Computed values

Compound  System  Theory  Remark  Fermi-referenced W 4f7/2 XPS binding energy calibrated to a single measured peak [eV]  ΔBE(W 4f7/2) vs. the substrate peak [eV]  Initial-state contribution to the substrate-referenced tungsten 4f7/2 binding-energy shift [eV]  Screening component of the substrate-referenced tungsten 4f7/2 binding-energy shift [eV]
adsorbate-free W (110) facet  surface W atom (bonded to H and 10 W, and to Si of the adsorbate; 0.1 Å above the adsorbate-free surface's top heavy atom) beside reacted SiH(NMe2)3 (split into C6H18N3Si (on W) and H (on W)), θ = 0.88 nm⁻²  r2SCAN ΔSCF on r2SCAN+rVV10 geometries  its lab check passed, but had no case like this; other products may be lower  31.08  -0.31  -0.29  -0.02